DD-RSH-CAM run on HfZrO4 in P-1, Pt on Zr's site, an ordered alloy finished: r_min(Pt–O), charge state q = +2 = 1.95 angstrom, displacement of Pt from the lattice site in charge state +2 = 0.31 angstrom, r_min(Pt–O), charge state q = +1 = 1.95 angstrom, displacement of Pt from the lattice site in charge state +1 = 0.34 angstrom, r_min(Pt–O), charge state q = 0 = 1.94 angstrom, displacement of Pt from the lattice site in charge state 0 = 0.30 angstrom
harmonic transition-state theory on rev-vdW-DF2 run on Al(N(CH3)2)2(ads) + CuCl(ads) → Al(N(CH3)2)2Cl(ads) + Cu(ads) on θ-CuAl2(101) with mixed Al/Cu termination (remark: this method missed its lab check on barriers) finished: log10 k_fwd (s⁻¹ per site, unit coverages) at 200 °C = 12.2, log10 k_fwd (s⁻¹ per site, unit coverages) at 300 °C = 12.5, log10 k_fwd (s⁻¹ per site, unit coverages) at 400 °C = 12.7, log10 of the site-normalized backward rate constant in s⁻¹ at unit coverages, 300 °C = 7.7
ωB97X-D3(BJ) run on oxidative addition of HF to Rh(acac)(CO) to form RhH(acac)F(CO) in the gas phase, acac: acetylacetonate finished: first reactant's Hirshfeld charge on rhodium = 0.26 e, reacting F-H bond distance in reactant 2 = 0.93 angstrom, Mayer bond order (MBO) of the reactive F–H bond in the second reactant = 0.97, charge on the fluorine centre in the second reactant by Hirshfeld partitioning = -0.22 e
r2SCAN+rVV10 run on bare β-Si3N4(0001), surface Si atom (bonded to 3 N, and to C of the adsorbate; 0.1 Å below the adsorbate-free surface's top heavy atom) beside the adsorbed product of the step AlMe2(OiPr) → AlMe(OiPr)* + Me*, coverage 0.67 per nm² (remark: the surface is metastable, as it has a lower form; the product may have lower forms) finished: length of the shortest silicon–nitrogen bond = 1.70 angstrom, max. Si-N bond distance = 1.83 angstrom, Si(surface)-C(adsorbate) bond distance = 1.84 angstrom
PBE0-D3(BJ)/SMD//B3LYP-D4 run on aqueous-phase scission of the Si-O linkage by H3PO4 with H3O⁺ in the Si(CH3)3-OSiH3 cluster representing a low-κ organosilicate dielectric, 3 extra explicit H2O, [preassociated etchant] = 1 M, direct route, no adduct (remark: this method missed its lab check) finished: log10 of the Eyring rate constant per bond (s⁻¹) at 25 °C and 1 M preassociated etchant = -4.3
HSE06-D3(BJ)//r2SCAN+rVV10 run on CuCl2 (001) surface, reaction Cu(acnac)* + Cl* + Hacnac(g) → Cu(acnac)2* + HCl(g) (acnac = 4-iminopent-2-en-2-olate) at a top Cu atom (originally bonded to 4 Cl), simulation cell with a 1.67 nm² cross-section parallel to the surface (remark: not checked against measurements; a lower magnetic state may exist; a state is an ion pair, not a neutral adsorbed molecule; a state may be metastable; an electron also moves, which the equation doesn't show; its electronic state is in doubt) finished: ΔE_rxn for the ligand-uptake step = 0.92 eV
HSE06 ΔSCF run on SiO2 on Si(001), O atom (bonded to 2 Si at 1.62 Å with an angle of 128°; 3.6 Å from the defect's centre; 2.8 Å into the amorphous SiO2 from the interface) at a Si dangling bond (backed by three Si, a model of the Pb1 centre) with Al in place of the Si (charge 0; 0.8 Å into the Si from the interface) in a stack (remark: atoms' shifts narrowly missed their lab check; one small model of the interface) finished: O 1s binding energy shift with respect to the same atom without the defect = 0.09 eV
PBE0-D3(BJ)/SMD//B3LYP-D4 run on NH3-assisted hydrolysis of the Si–N bond in the SiCN cluster model Si(CH3)(NH2)2-NHSiH3 in aqueous solution, 3 additional explicit waters, etchant concentration 1 mol/L, associative mechanism, alternative to the lowest-energy path located (remark: this method missed its lab check; ωB97M-V's Si-N barriers are far below those from measured etch rates) finished: largest free energy barrier at 25 °C measured from the reactants or any preceding minimum = 78.6 kJ/mol